Calculated properties

According to PBEsol + non-self-consistent spin-orbit coupling on rescaled r²SCAN geometries, a free-standing 1.68 nm thick (100) film of PdSi [Pnma] (24 atomic layers, both faces Si-terminated and cut 0.97 Å above the next Pd layer, 300 K, current along [001]) (remark: not checked against measurements) has a width-normalized ballistic conductance of 7.74 G₀/nm, a ballistic electrical conductance divided by cross-section area of 0.360 ×10¹⁵ S/m², a ballistic conductance per unit area relative to bulk of 0.779 and a conductivity ratio σ/σ<sub>bulk</sub> assuming equal, constant relaxation times of 0.438.
According to PBEsol, the band of the symmetric N-C stretch of CH3 bonded to N (one mode per cell) at the reacting site after the step O-H* + SiMe2(NMe2)2 → O-SiMe2(NMe2)* + HNMe2 on α-cristobalite SiO2(101) with 4.9 single silanols per nm² (1.6 nm² cell) (remark: not checked against measurements; the product may have lower forms) has an IR intensity per cell with the field normal to the surface of 45 km/mol.
According to HSE06, Cu at the Ge position in rutile germanium dioxide [P4<sub>2</sub>/mnm] (charge 0, spin 3/2, about Cs symmetry, nucleus: Ge with 6 O at 1.82 to 1.97 Å, 2.95 Å from the atom with the most spin) (remark: the isotropic part lacks core polarization) has an isotropic component of the germanium-73 hyperfine tensor of 4.26 MHz and a ⁷³Ge axial hyperfine parameter b (defined by A∥ = a + 2b) of -0.11 MHz.
According to BEEF-vdW on rev-vdW-DF2 geometries, an ordered monolayer of the alcohol C10H5F17O (R-OH → RO* + ½ H2, R = 1H,1H,2H,2H-perfluorodecyl) on uncoated RuAl(110) substrate (2.66 molecules per nm², 1 per cell) (remark: not checked against measurements; r2SCAN+rVV10's magnetism here may be an artefact) has an average reaction energy per adsorbate (uncoated surface and gas as reference, negative = favourable) of -1.57 eV and a work function of the surface without the monolayer of 4.91 eV.
According to r²SCAN+rVV10//rev-vdW-DF2, the reaction ScCp2Cl* → Sc(cyclo[CCHCHCHCH])CpCl* + H* on Al/Sc-terminated Al3Sc(111) precovered with 6.9 Cl per nm² (2.03 nm² cell) (remark: the same calculation in rev-vdW-DF2 missed its lab check on clean surfaces' barriers) has a transition-state energy relative to that on the clean surface, both referenced to the gas phase of 0.71 eV.
At the rev-vdW-DF2 level, C<sub>2</sub>H<sub>2</sub> on Rh(100) (remark: this method missed its lab check) shows an adsorption energy E<sub>ads</sub> (negative = bound) of -3.34 eV and a ΔE<sub>form</sub> (ref. CH<sub>4</sub>(g) and H<sub>2</sub>(g)) of 1.16 eV.
At the r2SCAN level, the complex formed by Y at the Zr position and Ga at the Hf position in ordered Hf<sub>0.5</sub>Zr<sub>0.5</sub>O<sub>2</sub> [Pc] (polar orthorhombic phase, Hf and Zr in alternate (001) planes, charge 0, atom: Y with 8 O at 2.17 to 3.00 Å, part of the defect) shows a ground-state q<sub>Bader</sub>(Y) of 2.26 e.
At the r²SCAN+rVV10 level, the band of the symmetric C-H stretch of CH3 bonded to N (2 modes per cell) at the reacting site after the step Si-H* + Hf(NEtMe)4 → Si-Hf(NEtMe)3* + HNEtMe on Si<sub>0.5</sub>Ge<sub>0.5</sub>(100)-(2×1):H (one H bonded to each dimer atom) (1.2 nm² cell) (remark: one random arrangement of the alloy; the product may have lower forms) shows a mean harmonic wavenumber weighted by IR intensity of 2926 cm⁻¹, an anharmonic wavenumber ν̃_anh (Morse approximation) of 2790 cm⁻¹ and an ω<sub>harm</sub> (D in place of H) of 2100 cm⁻¹.